When a Tc-for-In substitution (Tc_In) in cubic indium oxide (charge +1, spin 3/2, on the In site with 6 O at a mean 2.18 Å, about S6 symmetry, nucleus: In with 6 O at 2.12 to 2.22 Å, 3.84 Å from the atom with the most spin, mean of 6 alike) is calculated with r2SCAN on HSE06 geometries (remark: the isotropic part lacks core polarization), the A_iso(¹¹⁵In) is 17.8 MHz and the ¹¹⁵In dipolar hyperfine coupling T (A∥ = A_iso + 2T) is 0.73 MHz.